Computed values

## ZrO<sub>2</sub>(-111) (monoclinic, hydroxylated, bridging OH at 4.5 nm⁻²), surface Zr atom (bonded to 6 O, and to O of the adsorbate; 1.6 Å below the adsorbate-free surface's top heavy atom) beside intact adsorbed butanal, surface concentration Γ = 0.75 nm⁻²
r2SCAN on r2SCAN+rVV10 geometries results
remark: a bond of the surface opens
Bader atomic charge q(Zr) in the electronic ground state: 2.66 e
Q<sub>Bader</sub> of Zr (final state, incl. core-hole charge): 2.70 e